3C-carborundum [F-43m], nickel replacing silicon (Ni_Si), 3C polytype, charge 0, spin 1, about Cs symmetry, nucleus: Ni with 4 C at 1.95 to 1.96 Å, part of the defect and with the most spin; DD-PBE0 on HSE06 geometries (remark: not checked against measurements); quadrupole coupling eQVzz/h of ⁶¹Ni: 40.9 MHz
rutile germanium(IV) oxide, nickel replacing germanium (Ni_Ge), charge -1, spin 1/2, about D2h symmetry, nucleus: Ni with 6 O at 1.88 to 2.00 Å, part of the defect and with the most spin; HSE06 hybrid DFT (remark: not checked against measurements); quadrupole coupling eQVzz/h of ⁶¹Ni: -58.7 MHz; field-gradient asymmetry η: 0.03